Calculations on a surface O atom (bonded to 3 Cu, and to Al of the adsorbate; 0.4 Å below the adsorbate-free surface's top heavy atom) beside reacted AlMe2(OiPr) (split into C4H10AlO (on Cu and O) and CH3 (on O)) on clean (111)-oriented Cu₂O surface (coverage 0.81 per nm²) with r2SCAN+rVV10 (remark: another termination may be more stable; the surface is metastable, as it has a lower form; includes a rearrangement of the slab; other products may be lower) yield a minimum O–Cu bond length of 1.86 Å, a largest bonded O–Cu distance of 1.98 Å and a d(O–Al_ads) of 1.81 Å.